DFT results

TaCoGe (P4/nmm), -0.75% uniaxial strain along [001]
functional: r2SCAN
unit-cell edge length a: 3.684 angstrom
cell parameter along the c axis: 6.157 angstrom
calculated density: 12.42 g/cm³
mean NN distance: 2.462 angstrom
shortest Ta–X distance (X in the first shell): 2.635 angstrom
longest center-to-vertex distance in the Ta coordination polyhedron: 2.735 angstrom

Ca2N2F (C2/c)
functional: r2SCAN
unit-cell edge length a: 12.48 angstrom
lattice constant b: 4.069 angstrom
cell parameter along the c axis: 6.130 angstrom
calculated density: 2.860 g/cm³
mean NN distance: 1.908 angstrom
angle between the a and c axes of the conventional cell: 108.5 °

MgZnHg4Se4Te2 (Cm), under an applied pressure of 2 GPa
functional: r2SCAN
unit-cell edge length a: 7.465 angstrom
lattice constant b: 12.97 angstrom
cell parameter along the c axis: 7.072 angstrom
calculated density: 7.097 g/cm³
mean NN distance: 2.562 angstrom
shortest Zn–X distance (X in the first shell): 2.409 angstrom

CsGaAsH (P3m1)
functional: HSE06
unit-cell edge length a: 4.146 angstrom
cell parameter along the c axis: 6.658 angstrom
calculated density: 4.667 g/cm³
mean NN distance: 2.147 angstrom
mean interatomic distance between arsenic and its 3 nearest neighbouring atoms: 2.519 angstrom